Calculated properties

With PBE, we obtain for Si₂VW (Pmm2, No. 25) (+3.6% biaxial strain in the (010) plane, other dimensions held) a mean distance to the nearest neighbour of 2.556 Å, a shortest distance from V to its first shell of neighbours of 2.534 Å and a longest distance from V to its first shell of neighbours of 2.557 Å. Calculations on ordered GaP₀.₃₇₅As₀.₆₂₅ (P2, No. 3) (-1.5% uniaxial strain along [100]) with r2SCAN yield a calculated band gap of 1.41 eV. With MACE-MPA-0 (machine-learned potential), we obtain for AsIn₃NP (Cm, No. 8) a lowest optical phonon at the zone centre (negative if imaginary) of 43.11 cm⁻¹. With PET-OMat-S (machine-learned potential), we obtain for Mo₂S₈SnTi (C2/m, No. 12) a lowest optical phonon at the zone centre (negative if imaginary) of -77.96 cm⁻¹. With LDA, we obtain for ordered AlP₀.₅As₀.₅ (R3m, No. 160) a bulk modulus of 83 GPa. Calculations on InGa4As5 (R3m) with MACE-MPA-0 (machine-learned potential) yield a shear modulus (Hill average) of 26.95 GPa, a Young's modulus (Hill average) of 69.94 GPa, an elastic constant C11 of 101.1 GPa, an elastic constant C12 of 38.24 GPa, an elastic constant C13 of 31.10 GPa and an elastic constant C33 of 115.2 GPa. Calculations on HfO2 (P42/nmc) (+2% biaxial strain in the (001) plane) with PBE yield a mean electronic relative permittivity of 5.056, a long-wavelength refractive index (mean over directions) of 2.248 and a birefringence (extraordinary less ordinary index) of -0.164. Experiment gives unstrained HfO2 (phase not stated) an electronic permittivity of 4 (from refractive index squared) and a refractive index of 1.95 (infrared). Calculations on B₄Co₂FeNi (Pm, No. 6) with PET-OMat-S (machine-learned potential) yield a lowest optical phonon at the zone centre (negative if imaginary) of 185.1 cm⁻¹. With SevenNet-0 (machine-learned potential), we obtain for LaPdCdCu (F-43m) a volume of 21.2 Å³/atom. Calculations on C₃N₃NbTi₅ (Cm, No. 8) with r2SCAN yield a lattice constant a of 10.13 Å, a lattice constant b of 3.048 Å, a lattice constant c of 8.646 Å, a density of 5.646 g/cm³, a mean distance to the nearest neighbour of 2.117 Å and a β of the conventional cell of 115.3 °. With PBE, we obtain for ordered Mg₀.₅Zn₀.₅Se₀.₂₅Te₀.₇₅ (Pmm2, No. 25) (+1.8% shear strain between [001] and [010]) an energy relative to the unstrained cell of 0.663 meV/atom and a shear stress of 0.391 GPa. With PBE, we obtain for Ag₃NbO₄ (C2/c, No. 15) a mean distance from the Nb site to its 4 nearest neighbours of 1.872 Å.